Simulation summary

According to r2SCAN0, rhombohedral ordered InGa0.5Al0.5O3 in R3 has a calculated largest gap near EF of 4.669 eV and a calculated energy gap between occupied and unoccupied states of 4.669 eV.